compound  symmetry  system  functional  remark  result
amorphous ternary oxide containing indium and gallium in a mole ratio of 1 to 2  -  O atom (neighbours Ga at 1.88 Å (which has 5 O), In at 2.11 Å (6 O), In at 2.14 Å (6 O), In at 2.43 Å (6 O)), defect-free quenched configuration #4, spectral broadening 1 eV, measured ZnO peak used as the energy calibration standard  r²SCAN with half a core hole  such values missed their lab check; a learned potential made the glass  oxygen K-edge XAS onset (0.25 Mb cross-section threshold) 532.52 eV; normalized first moment of the O K-edge XAS spectrum over 528–548 eV 538.80 eV; O K-edge XANES peak energy (peak 1 of 4) 535.0 eV; E_peak (O K-edge XAS, 2nd of 4 peaks) 537.2 eV; position of the 3rd of 4 oxygen K-edge X-ray absorption peaks 539.9 eV; energy position of peak 4 of 4 in the O K-edge X-ray absorption near-edge structure 542.1 eV
quartz (silica)  #154  Tc dopant on a Si site, charge -1, spin 2, about C2 symmetry, nucleus: O with 2 Si at 1.60 to 1.62 Å, 3.54 Å from the atom with the most spin, mean of 2 alike  DFT-HSE06  -  principal component of A(¹⁷O) with the smallest absolute value -0.20 MHz; oxygen-17 hyperfine interaction tensor eigenvalue with the middle absolute value -0.23 MHz; oxygen-17 hyperfine interaction tensor eigenvalue farthest from zero -0.90 MHz; core spin-polarisation contribution to A_iso(¹⁷O) 0.04 MHz
gas-phase ligand exchange between TiHF3 and SiH4 to form TiH2F2 and SiH3F  -  -  r²SCAN-D4//ωB97X-D3(BJ)  not checked against measurements  enthalpy of reaction at 298 K 106.7 kJ mol⁻¹
amorphous oxide with a metal composition of In:Ga:Zn = 1:1:4  -  Zn atom (bonded to 4 O; 3.28 Å from the defect) at an O vacancy holding one H (charge +1; as H on metal; the missing O was bonded to 1 Ga and 2 Zn; nearest metals Ga at 1.8 Å, Zn at 2.1 Å, Zn at 2.8 Å, Zn at 3.2 Å and Zn at 3.3 Å)  DFT-r2SCAN  not checked against measurements; a learned potential made the glass; without the cell's charged background, about 0.2 eV higher per unit of positive charge; with the core hole its sign may differ  initial-state Zn 1s core-level shift (CLS) from the mean Zn binding energy in the defect-free film 0.24 eV; Zn 1s BE shift (initial state only, same atom, defective minus pristine) 0.02 eV